compound	space group	case	functional	remark	result	measured
Sc₃In₂Al₂N₇	R3̄m	(0001) in-plane biaxial strain of +2%, no out-of-plane cell relaxation	DFT (PBEsol)	without LO-TO splitting	maximum zone-center phonon frequency (no LO-TO splitting) 655 cm^-1	-
Mg₂SiO₄	Fd3̄m	-	r²SCAN+D4	-	static dielectric constant ε0 7.4	Mg2SiO4 (forsterite, Pnma): static permittivity = 6.3 (at 1 MHz)
trigonal FeGa₂S₄	-	-	rVV10+SOC	-	calculated direct band gap 0.932 eV	-
Al₅P₃As₂	R3m	-	evGW@r²SCAN	-	calculated Eg 2.08 eV	-
Mo₃Rh₂Co	P6̄m2	under 2 GPa	PBEsol+SOC	-	calculated Eg 0.00 eV	-
V₃IrPt₂	C2/m	-	PET-OMat-S (machine-learned potential)	without LO-TO splitting	maximum zone-center phonon frequency (no LO-TO splitting) 245 cm^-1	-
w-InN	-	-3% equibiaxial strain in (101̄0)	DFT (PBEsol)	-	energy relative to the unstrained structure 19.21 meV atom⁻¹; avg. in-plane stress (+ = tension) -6.584 GPa	-
InGaSb2	P2/m	-	PET-MAD-S 1.6 (machine-learned potential)	doubtful	B0 49 GPa	-
Sr₂PdSe	R3̄m	fixed Ba₂PdSe cell	hybrid DFT (HSE06)	-	calculated direct band gap 0.969 eV	-
NbSnS₂Se₂	P6̄m2	-	HSE06+D3(BJ)	without LO-TO splitting	maximum zone-center phonon frequency (no LO-TO splitting) 385 cm^-1	-
La4N2O3	C2/m	-	DFT (r2SCAN)	-	minimum optical phonon frequency ω_min at the Γ point (imaginary modes negative) 66.89 cm^-1; mean κ_lat (T = 300 K) 3.482 W/(m·K); orientation-averaged phonon thermal conductivity at room temperature for isotopically pure material 3.483 W/(m·K)	-
HfZrAsP	P6₃mc	-	DFT (PBEsol)	-	ΔHf -1.35 eV atom⁻¹	-